Simulation summary

We ran DFT (PBEsol) on HfZr2Co9 in R-3m and found that its V/N is 12.5 Å^3/atom.
When Co4GaSe8 in F-43m is calculated with PBEsol+DMFT, the calculated band gap E$_g$ is 0.00 eV.
We ran MACE-MPA-0 (machine-learned potential) on Cl substituting for S in TiCu3S4 in P-43m (1 in 16) and found that its substitution energy is -0.67 eV.
When Cr$_2$MnO$_8$ in P-3 is calculated with DFT-LDA, the maximum atom-resolved spin moment is 2.658 μB.
We ran DFT (PBEsol) on a neutral Ag-on-Ni antisite (AgNi) (next to 1 Ag, 7 Co, 3 Cu and 1 Ni) in AgCo$_7$Cu$_2$Ni$_2$ in Cm (36 atoms per supercell) and found that its average outward displacement of the defect's nearest neighbors is 0.076 Å and its maximum host-atom displacement Δr$_{max}$ is 0.150 Å.
We ran DFT (PBEsol) on Ge at the Al position (GeAl) in triiron aluminide (Fe$_3$Al) in Fm-3m (1 of 8 replaced) and found that its substitution energy is 0.00 eV.
When a neutral Nb vacancy (VNb) in N$_3$NbTa$_5$ in R3 (36-site supercell, all Δμ = 0 relative to the elemental phases) is calculated with DFT (PBEsol), the E$_{form}$ is 2.48 eV.
When a thin film exposing the (010) face of ScZn$_2$Zr (thickness ≈ 14 Å, indexed as {110} in the underlying cubic cell, Lu substituted for the outermost Sc) is calculated with r2SCAN meta-GGA, the work function φ is 3.83 eV.